Within harmonic transition-state theory on r²SCAN+rVV10//rev-vdW-DF2, the reaction Ru(cymene)* → Ru* + cymene* on Ru(10-11) (cymene: p-cymene) (remark: the same calculation in rev-vdW-DF2 missed its lab check on barriers; the path may rise further; only an estimate, as no saddle converged) is found to have a log10 of the rate constant of the forward reaction in s⁻¹ at 200 °C of 1.4, a log10 of the rate constant of the forward reaction in s⁻¹ at 300 °C of 3.5, a log10 of the rate constant of the forward reaction in s⁻¹ at 400 °C of 4.9 and a log10(k_rev/s⁻¹) at 300 °C, per site at unit coverages of 0.2.

Within harmonic transition-state theory on optB88-vdW//rev-vdW-DF2, the decomposition of surface-bound CHC(C)O to surface-bound CC(C)O and hydrogen adatom on Mo(111) (remark: the same calculation in rev-vdW-DF2 missed its lab check on barriers) is found to have a log10 of the rate constant of the forward reaction in s⁻¹ at 200 °C of 0.6, a log10 of the rate constant of the forward reaction in s⁻¹ at 300 °C of 2.8, a log10 of the rate constant of the forward reaction in s⁻¹ at 400 °C of 4.3 and a log10(k_rev/s⁻¹) at 300 °C, per site at unit coverages of 5.1.